reduced-density amorphous InGaZnO4 (ρ = 5.24 g cm⁻³), O atom (bonded to 1 In and 2 Zn; to 2 In and 2 Zn without the defect; 3.08 Å from the defect) at an O vacancy (charge +2; the missing O was bonded to 3 In and 1 Zn; nearest metals In at 2.4 Å, In at 2.6 Å, Zn at 2.8 Å, In at 3.2 Å and Zn at 3.3 Å) / r2SCAN meta-GGA (remark: not checked against measurements; a learned potential made the glass; includes a lasting rearrangement of the glass; without the cell's charged background, about 0.2 eV higher per unit of positive charge; with the core hole its sign may differ) / O 1s BE shift (initial state only) vs. mean O BE of the defect-free film -0.74 eV / initial-state contribution to the O 1s binding energy shift, referenced to the same atom with no defect present -0.54 eV